Simulation summary

Task: estimate the RPBE ΔSCF on r2SCAN+rVV10 geometries result for a surface Ru atom (bonded to 9 Ru, and to Cl of the adsorbate; 1.2 Å below the adsorbate-free surface's top heavy atom) beside reacted Cl2 (split into 2 × Cl (on Ru)) on Ru(0001)-(2×2) with 0.25 ML of O in hcp sites (θ = 0.99 nm⁻²) (remark: other products may be lower).
Answer: binding energy Eb of the ruthenium 3d5/2 level with respect to the Fermi energy after calibration to one experimental line 279.58 eV and ΔEB(Ru 3d5/2) relative to the substrate line -0.41 eV

Task: estimate the RPBE ΔSCF on r2SCAN+rVV10 geometries result for a surface Ru atom (bonded to 6 Al and 4 Ru, and to C of the adsorbate; 0.1 Å above the adsorbate-free surface's top heavy atom; one of 2 alike) beside intact adsorbed CH2 on clean RuAl(110) (θ = 1.00 nm⁻²) (remark: its lab check passed, but had no case like this; its calibration, in a metal, may not carry over).
Answer: binding energy Eb of the ruthenium 3d5/2 level with respect to the Fermi energy after calibration to one experimental line 278.98 eV

Q: What does r2SCAN ΔSCF on r2SCAN+rVV10 geometries give for a Ru atom (in C10H9Ru; bonded to 10 C) of the adsorbed product of the step RuCp2 → C10H9Ru* + H* (RuCp2 dissociates at a C-H bond of a ring) on Ir(111) with one fcc-bound O atom per four top-layer Ir atoms (2×2 periodicity) (θ = 0.98 nm⁻²) (remark: its lab check passed, but had no case like this; its calibration, in a metal, may not carry over; the product may have lower forms; less sure for a transition metal in a compound)?
A: The binding energy Eb of the ruthenium 3d5/2 level with respect to the Fermi energy after calibration to one experimental line is 279.88 eV.